Relaxed structures from a DFT study of the gas-phase reaction Ru(dmbd)(CO)2 + Si(CH3)(OSiH3)3 → Ru(Si(OSiH3)3)(dmbd)(CH3)(CO)2; second reactant: a molecular model of a methyl, surface modeled: a low-k organosilicate, dmbd: 2,3-dimethylbutadiene

They can include metastable forms and fragments. Learned potentials proposed many of the starting structures.

A free molecule (9 C, 22 H, 5 O, 1 Ru and 4 Si atoms, singlet), relaxed in ωB97X-D3(BJ):
41
pbc="F F F"
Ru -0.384 0.876 -0.725
C -0.265 1.126 1.489
H -1.32 1.118 1.761
H 0.373 0.495 2.111
C 0.339 2.242 0.875
C 1.787 2.558 1.16
H 2.323 2.98 0.3
H 2.316 1.655 1.494
H 1.83 3.295 1.979
C -0.429 3.01 -0.099
C -1.76 2.609 -0.317
H -2.382 2.232 0.495
H -2.305 3.074 -1.143
C 0.193 4.135 -0.89
H 1.218 3.918 -1.217
H 0.219 5.051 -0.275
H -0.413 4.349 -1.781
C -2.291 -0.204 -0.391
H -2.519 -0.226 0.683
H -3.109 0.321 -0.905
H -2.307 -1.239 -0.765
C 1.403 0.971 -1.393
O 2.446 1.006 -1.856
C -0.984 0.574 -2.499
O -1.39 0.381 -3.548
Si 0.424 -3.911 -1.752
H -0.627 -4.595 -2.544
H 1.711 -3.964 -2.492
H 0.593 -4.614 -0.451
O -0.031 -2.354 -1.507
Si 0.246 -1.322 -0.252
O 1.86 -1.46 0.111
Si 2.592 -2.031 1.462
H 2.237 -1.196 2.644
H 4.059 -1.945 1.251
H 2.22 -3.441 1.742
O -0.443 -2.007 1.086
Si -1.592 -3.11 1.448
H -2.683 -2.462 2.222
H -2.164 -3.708 0.213
H -0.991 -4.187 2.276

The reactants' complex (9 C, 22 H, 5 O, 1 Ru and 4 Si atoms, singlet), relaxed in ωB97X-D3(BJ):
41
pbc="F F F"
Ru -0.103 0.72 -1.315
C 0.513 1.501 -3.26
H 1.291 2.268 -3.321
H -0.385 1.729 -3.839
C 0.956 0.144 -3.127
C 2.416 -0.228 -3.19
H 3.043 0.665 -3.053
H 2.693 -0.965 -2.425
H 2.652 -0.654 -4.179
C -0.068 -0.835 -2.867
C -1.404 -0.327 -2.72
H -2.15 -1.04 -2.357
H -1.796 0.398 -3.436
C 0.237 -2.308 -2.771
H 1.202 -2.525 -2.296
H 0.265 -2.725 -3.791
H -0.553 -2.835 -2.219
C 1.344 1.534 -0.39
O 2.226 2.047 0.128
C -1.376 2.149 -0.996
O -2.142 2.969 -0.802
C 1.751 1.187 3.715
H 2.518 0.467 4.04
H 1.44 1.781 4.588
H 2.205 1.865 2.977
Si 0.313 0.307 2.98
O 0.776 -0.625 1.735
Si 0.509 -1.065 0.169
H 1.834 -1.579 -0.283
H -0.928 0.065 -0.06
H -0.394 -2.249 0.175
O -0.391 -0.662 4.099
Si -1.385 -1.955 3.909
H -0.596 -3.202 3.743
H -2.25 -2.068 5.108
H -2.237 -1.762 2.702
O -0.804 1.388 2.466
Si -2.433 1.563 2.528
H -2.752 3.008 2.446
H -2.966 1.003 3.797
H -3.07 0.852 1.389
